Simulation summary

## ordered W0.5Mo0.5O2 (Cmmm), temperature: 300, mass of: Mo, mass: 183.8
Boltzmann equation in r²SCAN+U, with Mo's mass set to 183.8 results
remark: without scattering by spins
average lattice thermal conductivity at 300 K (BTE, r2SCAN+U) with the atomic mass of one element changed: 41.65 W/m·K
κL along the highest-κL direction with one element's mass modified (BTE, r²SCAN+U, 300 K): 65.59 W/m·K
minimum over directions of the lattice thermal conductivity κl at 300 K from r2SCAN+U Boltzmann transport with mass substitution on one element: 29.43 W/m·K
ratio of highest to lowest directional lattice thermal conductivity at 300 K from the Boltzmann transport equation with r2SCAN+U and a modified atomic mass for one element: 2.23
average κL without isotope scattering at 300 K (r2SCAN+U BTE, one element's mass changed): 44.45 W/m·K
lattice thermal conductivity along the a axis at 300 K from the Boltzmann transport equation using r²SCAN+U, with the mass of one element altered: 29.93 W/m·K

## iron orthosilicate olivine, temperature: 300, mass of: Fe, mass: 24.3
Boltzmann equation in r²SCAN+U, with Fe's mass set to 24.3 results
remark: without scattering by spins
average lattice thermal conductivity at 300 K (BTE, r2SCAN+U) with the atomic mass of one element changed: 5.02 W/m·K
κL along the highest-κL direction with one element's mass modified (BTE, r²SCAN+U, 300 K): 6.51 W/m·K
minimum over directions of the lattice thermal conductivity κl at 300 K from r2SCAN+U Boltzmann transport with mass substitution on one element: 2.97 W/m·K
ratio of highest to lowest directional lattice thermal conductivity at 300 K from the Boltzmann transport equation with r2SCAN+U and a modified atomic mass for one element: 2.19
average κL without isotope scattering at 300 K (r2SCAN+U BTE, one element's mass changed): 5.04 W/m·K
lattice thermal conductivity along the a axis at 300 K from the Boltzmann transport equation using r²SCAN+U, with the mass of one element altered: 2.97 W/m·K

## AgInS2 (Pna21), (010) surface
DFT (r2SCAN) results
VBM depth below vacuum: 6.0 eV

## MgBe2N2 (I4/mcm)
r²SCAN+rVV10 with the gap of HSE06, with independent particles results
largest principal refractive index in the long-wavelength limit: 2.15
effective single-oscillator energy: 8.0 eV